First-principles data

ZrTiO4 in I-4m2, #119, bismuth-for-titanium substitution, 1 in 5 | revPBE | net spin magnetisation per cell: 1 μB | maximum atom-resolved spin moment: 0.165 μB
matlockite-type BaFCl, neutral hydrogen in an interstitial position, 24-atom cell | PBE+D3(BJ) | net spin magnetisation per cell: 1 μB | maximum atom-resolved spin moment: 0.847 μB
Be4Se3S in P-43m, Br substituting for S, 1 in 4 | DFT-PBE (remark: doubtful) | net spin magnetisation per cell: 0.107 μB | maximum atom-resolved spin moment: 0.004 μB
GeSi3O8 in Cmmm, #65, neutral silicon vacancy defect (site 1 of 2), 24-atom cell | PBE+D3(BJ) (remark: doubtful: the moment doesn't fit the electron count, so bands are partly filled on this k-mesh) | net spin magnetisation per cell: 3.689 μB | maximum atom-resolved spin moment: 0.545 μB
rutile (TiO2), neutral lithium in an interstitial position, 24-atom cell | LAK (remark: doubtful) | net spin magnetisation per cell: 0.100 μB | maximum atom-resolved spin moment: 0.017 μB
Ge3Si3N8 in Pm, C substituting for N (site 1 of 8), 12.5% C | SCAN (remark: doubtful) | net spin magnetisation per cell: 0.111 μB | maximum atom-resolved spin moment: 0.059 μB
MgGeN2 in P3m1, #156, neutral nitrogen vacancy defect (next to 1 Ge and 3 Mg), 36-atom cell | DFT-PBEsol (remark: doubtful) | net spin magnetisation per cell: 0.106 μB | maximum atom-resolved spin moment: 0.004 μB
Sn2Ge3SiN8 in Cm, #8, gallium-for-germanium substitution (6-fold site), 1 in 6 | DFT-PBEsol (remark: doubtful) | net spin magnetisation per cell: 0.087 μB | maximum atom-resolved spin moment: 0.017 μB